First-principles data

| Formula | Functional | Remark | Static relative permittivity |
|---|---|---|---|
| amorphous 70TiO<sub>2</sub>-30PbO (mol%) | r2SCAN meta-GGA | a learned potential made the glass | 29.7 |